DFT results

Compound  Space group  Method  Result  lab value
Sr3BiO6  R-3  r²SCAN  density of states at the Fermi level 0.63 per eV per atom  -
orthorhombic TlSrRhF6 (thallium strontium rhodium fluoride)  Imma, orthorhombic  r²SCAN  first-neighbor distance r(Rh–F) 1.97 Å; first-neighbor distance r(Sr–F) 2.37 Å; first-neighbor distance r(Tl–F) 2.85 Å  -
RbKGa3  I4/mmm  r2SCAN+SOC  E_g (r2SCAN+SOC) 0.42 eV  -
orthorhombic SrAuGa3 intermetallic  Cmcm, orthorhombic  r²SCAN  450 nm reflectance 54 %; 550 nm reflectance 57 %; 633 nm reflectance 62 %; 650 nm reflectance 63 %  -
orthorhombic MnSn2SbSe5  Cmc21, orthorhombic  r2SCAN+rVV10  average Bader charge of Mn 1.13 e; average Bader charge of Sn 0.93 e; average Bader charge of Sb 1.02 e; average Bader charge of Se -0.80 e  -
triclinic BaAg2GaF8 (barium silver gallium fluoride)  P-1, triclinic  r2SCAN shifted to the HSE06 gap  static refractive index n(0) 2.30; optical permittivity ε_opt 5.31; refractive index at 589 nm 1.44; Δn (long-wavelength limit) 1.591; birefringence at 589 nm 0.575; direct absorption onset at α = 1 μm⁻¹ 0.81 eV  -
tetragonal Ti2Ru5GeB2  P4/mbm, tetragonal  r²SCAN  ε_2 at 0.5 eV excluding the intraband (Drude) term 39; ε_2 at 0.75 eV excluding the intraband (Drude) term 21; ε_2 at 1 eV excluding the intraband (Drude) term 17; ε_2 at 1.25 eV excluding the intraband (Drude) term 13; ε_2 at 1.5 eV excluding the intraband (Drude) term 19; ε_2 at 2 eV excluding the intraband (Drude) term 29  -
KIn2PuI6  R3  r2SCAN+U  Pu 5f orbital occupancy per atom 5.3; occupied Pu 5f band center relative to the valence band maximum -1.43 eV; I 5p orbital occupancy per atom 5.3; occupied I 5p band center relative to the valence band maximum -2.03 eV  -
monoclinic PbTiO3 (lead titanium oxide)  P21/m, monoclinic  r2SCAN+rVV10  compression modulus 61 GPa  PbTiO3 (tetragonal perovskite, P4mm): bulk modulus 88 GPa (single crystal, Brillouin light scattering)
orthorhombic ordered LaGa2.5Al0.5  Amm2, orthorhombic  r²SCAN  modulus of rigidity 44.5 GPa; Young's modulus 110 GPa; Poisson coefficient 0.23; calculated density 6.24 g/cm³; hydrostatic bulk modulus 68.7 GPa; universal elastic anisotropy index 0.42  -
monoclinic Y2Sc3Ga4 intermetallic  P21/c, monoclinic  r²SCAN  bare plasma frequency ω_pl 1.63 eV; rms Fermi velocity ⟨v_F²⟩^(1/2) 1.99 ×10⁵ m/s; ρ·λ 40.4 ×10⁻¹⁶ Ω m²; minimum plasma frequency 1.36 eV; maximum Drude plasma frequency 1.86 eV; ρλ product along the best axis 32.6 ×10⁻¹⁶ Ω m²  -
monoclinic Ni2Pd4Zn intermetallic  C2/m, monoclinic  r²SCAN  first-neighbor distance r(Ni–Pd) 2.59 Å; first-neighbor distance r(Pd–Zn) 2.61 Å  -
CsRbSnCl4  I4mm  r2SCAN+rVV10  density-of-states mass of conduction electrons 0.94 mₑ; effective DOS N_c (T = 300 K) 2.3e+19 cm⁻³; ΔE to next CB 0.00 eV; hole effective mass m_h* 0.24 mₑ; DOS effective mass m*_DOS (holes) 0.84 mₑ; effective valence band density of states (300 K) 1.9e+19 cm⁻³  -
monoclinic CsTi(C2O4)2·5H2O  P21/m, monoclinic  r2SCAN+U+rVV10  computed minimum vertical gap between the valence and conduction bands 2.02 eV  -
trigonal ordered MgTe0.2Se0.8  P3m1, trigonal  r2SCAN+rVV10  C11 70.6 GPa; C12 39.5 GPa; C13 33.7 GPa; C33 72.7 GPa; C44 14.0 GPa; C14 -0.6 GPa  -
cubic FeRh2Zn intermetallic  Fm-3m, cubic  r²SCAN  unscreened Drude plasma energy 5.02 eV; lowest-energy plasmon 18.98 eV; total solar absorptance of an opaque surface 40 %; visible light transmittance of a 10 nm film 12 %; mean imaginary dielectric constant ε₂ due to interband transitions at wavelengths of 800 to 2500 nm 19  -
monoclinic Na2LiGaF6 (sodium lithium gallium fluoride)  P21/c, monoclinic  r²SCAN  valence-band separation E_v1 − E_v2 0.00 eV  -
rhombohedral Pu2BrF4  R-3m, rhombohedral  r2SCAN+U  computed width of the forbidden gap in the insulating spin sub-band 6.05 eV  -
orthorhombic Y2GaSi (yttrium gallium silicide)  Amm2, orthorhombic  r²SCAN  average Bader charge of Y 1.54 e; average Bader charge of Ga -1.37 e; average Bader charge of Si -1.70 e  -
monoclinic Ba2Ti3O8 (barium titanium oxide)  C2/m, monoclinic  r²SCAN  electron band mass 3.30 mₑ  -
trigonal Mg6IrAg2 intermetallic  P-3m1, trigonal  r²SCAN  ε_1 at 633 nm -18; Im(ε) at 633 nm 20  -
Li5NAt2  Immm  r²SCAN  valence-band separation E_v1 − E_v2 0.06 eV  -
Ni3RhAl4  P4/mmm  r²SCAN  modulus of rigidity 96.3 GPa; Young's modulus 246 GPa; Poisson coefficient 0.28; calculated density 6.62 g/cm³; hydrostatic bulk modulus 186 GPa; universal elastic anisotropy index 0.72  -
rhombohedral Ba8As3PCl4  R-3m, rhombohedral  HSE  computed band gap with SOC 1.68 eV  -
LaY2Ga6  P6/mmm  r²SCAN  ΔH_f -0.78 eV atom⁻¹  -
C13H14Cl2N2O2RuS  P-1  r2SCAN+rVV10  S NQCC (absolute value) 37.1 MHz; highest S NQR frequency 19.5 MHz  -
monoclinic Ba2LaPaAs4 (barium lanthanum protactinium arsenide)  P2/m, monoclinic  r2SCAN+rVV10  ΔH_f -1.49 eV atom⁻¹  -
monoclinic Sc6GeSe3S2  C2/m, monoclinic  r²SCAN  S NQCC (absolute value) 0.092 MHz; highest S NQR frequency 0.046 MHz  -
rhombohedral TlIrCl6 (thallium iridium chloride)  R-3m, rhombohedral  r2SCAN+rVV10  density-of-states mass of conduction electrons 3.6 mₑ; effective DOS N_c (T = 300 K) 1.7e+20 cm⁻³; ΔE to next CB 1.38 eV; hole effective mass m_h* 3.7 mₑ; DOS effective mass m*_DOS (holes) 8.5 mₑ; effective valence band density of states (300 K) 6.2e+20 cm⁻³  -
hexagonal SnS2 (tin sulfide)  P63/mmc, hexagonal  r2SCAN+rVV10  electron band mass 0.48 mₑ  -
orthorhombic Ir4Pt intermetallic  Immm, orthorhombic  r²SCAN  average Bader volume of Ir 14.3 Å^3; average Bader volume of Pt 14.7 Å^3  -
Na8SnSb4  Fd-3m  HSE  computed minimum vertical gap between the valence and conduction bands 0.81 eV; computed band gap with SOC 0.62 eV; computed minimum direct band gap with spin-orbit coupling 0.62 eV  -